First-principles data

MgAlIn2 [I-4m2], -3% biaxial strain in the (001) plane
functional: LAK
density of electronic states g(E) within roughly 0.2 eV on either side of the Fermi level: 0.372 states/eV per atom
mean Fermi velocity ⟨v<sub>F</sub>⟩: 13.90 10⁵ m/s
mean in-plane stress (negative in compression): -1.192 GPa

Pb<sub>2</sub>CGe [P6<sub>3</sub>mc]
functional: LDA
density of electronic states g(E) within roughly 0.2 eV on either side of the Fermi level: 0.234 states/eV per atom

BaNi3Ag2 [P6/mmm], on the lattice of BaPt3Ag2
functional: r2SCAN
density of electronic states g(E) within roughly 0.2 eV on either side of the Fermi level: 0.497 states/eV per atom
spin polarisation near the Fermi level: -45.32 %
largest atomic spin magnetic moment: 0.722 μ_B

TaNb2Mo3 [Cmmm]
functional: LDA
density of electronic states g(E) within roughly 0.2 eV on either side of the Fermi level: 0.598 states/eV per atom

TaGe<sub>2</sub> [Fddd]
functional: BLYP
density of electronic states g(E) within roughly 0.2 eV on either side of the Fermi level: 0.333 states/eV per atom

Mg<sub>4</sub>NiRh [Cmmm]
functional: LDA
density of electronic states g(E) within roughly 0.2 eV on either side of the Fermi level: 0.392 states/eV per atom

YPt<sub>3</sub>P [P4mm]
functional: r2SCAN
density of electronic states g(E) within roughly 0.2 eV on either side of the Fermi level: 0.434 states/eV per atom

SrMgCu<sub>2</sub>Zn<sub>2</sub> [P-3m1], cell parameters taken from SrMgAu<sub>2</sub>Zn<sub>2</sub>
functional: r2SCAN+SOC
density of electronic states g(E) within roughly 0.2 eV on either side of the Fermi level: 0.416 states/eV per atom

Ga3In2Bi5 [I-4m2]
functional: optB88-vdW
density of electronic states g(E) within roughly 0.2 eV on either side of the Fermi level: 0.163 states/eV per atom

ScVB4 [P6/mmm]
functional: LDA
density of electronic states g(E) within roughly 0.2 eV on either side of the Fermi level: 0.194 states/eV per atom
shear modulus (VRH average): 257.1 GPa
VRH Young's modulus: 578.6 GPa
stiffness matrix element C11: 650.0 GPa
stiffness matrix element C12: 73.19 GPa
stiffness matrix element C13: 106.4 GPa

Mo<sub>2</sub>N [R-3m], P = 8 GPa
functional: WC
density of electronic states g(E) within roughly 0.2 eV on either side of the Fermi level: 0.556 states/eV per atom
mean Fermi velocity ⟨v<sub>F</sub>⟩: 4.224 10⁵ m/s

PdPt<sub>2</sub>Te<sub>3</sub>Se<sub>3</sub> [R3]
functional: r2SCAN+rVV10
density of electronic states g(E) within roughly 0.2 eV on either side of the Fermi level: 0.368 states/eV per atom

Mg<sub>3</sub>Ir<sub>2</sub>RhSn<sub>3</sub> [P-62m]
functional: HSE12s+SOC
density of electronic states g(E) within roughly 0.2 eV on either side of the Fermi level: 0.365 states/eV per atom

Mo<sub>3</sub>C [Immm]
functional: r2SCAN
density of electronic states g(E) within roughly 0.2 eV on either side of the Fermi level: 0.680 states/eV per atom
mean Fermi velocity ⟨v<sub>F</sub>⟩: 4.558 10⁵ m/s
ħω_p (directional average): 5.900 eV
orientation-averaged ρλ product: 7.715 10⁻¹⁶ Ω m²

Pd<sub>8</sub>Te [I4/mmm]
functional: rev-vdW-DF2
density of electronic states g(E) within roughly 0.2 eV on either side of the Fermi level: 1.060 states/eV per atom

WNb<sub>3</sub>C<sub>4</sub> [P-6m2]
functional: HSE12
density of electronic states g(E) within roughly 0.2 eV on either side of the Fermi level: 0.508 states/eV per atom

MoP [P-6m2]
functional: GW (G0W0 from PBEsol)
density of electronic states g(E) within roughly 0.2 eV on either side of the Fermi level: 0.406 states/eV per atom
mean Fermi velocity ⟨v<sub>F</sub>⟩: 6.261 10⁵ m/s

Ca2YCu3 [P4/mmm]
functional: optB88-vdW
density of electronic states g(E) within roughly 0.2 eV on either side of the Fermi level: 0.757 states/eV per atom

Sc2NiZn3 [R-3m]
functional: LDA
density of electronic states g(E) within roughly 0.2 eV on either side of the Fermi level: 0.713 states/eV per atom

Zr3In [P63/mmc]
functional: HSE03
density of electronic states g(E) within roughly 0.2 eV on either side of the Fermi level: 0.729 states/eV per atom
shear modulus (VRH average): 47.88 GPa
VRH Young's modulus: 124.0 GPa
stiffness matrix element C11: 159.9 GPa
stiffness matrix element C12: 78.94 GPa
stiffness matrix element C13: 57.60 GPa

In<sub>3</sub>NAs<sub>2</sub> [P3m1], biaxially strained by -1% in the (10-10) plane
functional: HSE06
density of electronic states g(E) within roughly 0.2 eV on either side of the Fermi level: 0.074 states/eV per atom
E<sub>strain</sub>: 1.625 meV/atom
mean in-plane stress (negative in compression): -1.129 GPa

TaV<sub>2</sub> [I4/mmm]
functional: HSE06
density of electronic states g(E) within roughly 0.2 eV on either side of the Fermi level: 1.034 states/eV per atom
mean Fermi velocity ⟨v<sub>F</sub>⟩: 4.228 10⁵ m/s

RuNi [P3m1]
functional: PBEsol
density of electronic states g(E) within roughly 0.2 eV on either side of the Fermi level: 1.499 states/eV per atom
ħω_p (directional average): 6.090 eV
free-carrier plasma energy in the ab plane: 6.723 eV
free-carrier plasma energy in the c direction: 4.569 eV
orientation-averaged ρλ product: 5.180 10⁻¹⁶ Ω m²
(ρλ)_ab: 4.308 10⁻¹⁶ Ω m²

W<sub>2</sub>AlNi [Pmm2]
functional: HSE06
density of electronic states g(E) within roughly 0.2 eV on either side of the Fermi level: 0.664 states/eV per atom
mean Fermi velocity ⟨v<sub>F</sub>⟩: 3.033 10⁵ m/s